Calculated properties

We ran r2SCAN+rVV10//rev-vdW-DF2 on the decomposition step of surface-bound cyclic C(CC)CCC(CH)CHCH to cyclic C(C)CCC(CC)CHCH plus adsorbed H on Ru(10-15) (remark: the same calculation in rev-vdW-DF2 missed its lab check) and found that its transition-state energy relative to the adsorbed reactant is 0.81 eV. We ran rev-vdW-DF2 on the ligand-dissociation step Mo(N(CH3)2)* ⟶ Mo* + N(CH3)2* at the Mo(321) surface (remark: this method missed its lab check) and found that its transition-state energy relative to the adsorbed reactant is 0.35 eV.